DFT results

Formula & Case & Functional & Remark & log k (base 10, k in s⁻¹) for the surface reaction from the adsorbed state at 250 °C \\
\hline
amorphous SiO2 with 4.1 OH per nm² & reaction O-[C3H9Si]* + Hf(OtBu)4 → O-Hf(OtBu)3* + [C3H9Si]OtBu (Hf(OtBu)4 = tetrakis(tert-butoxo)hafnium) at a full inhibitor layer of (dimethylamino)trimethylsilane (bound by SiMe3(NMe2) + H* → SiC3H9* + C2H7N; 2.8 per nm²), less one molecule per cell,, 1.45 nm² cell, gas at 10 Pa & transition-state theory on optB88-vdW//r2SCAN+rVV10 & not checked against measurements; one patch of a glass that a learned potential made; the slab has a lower form; with estimated vibrations & -18.7 \\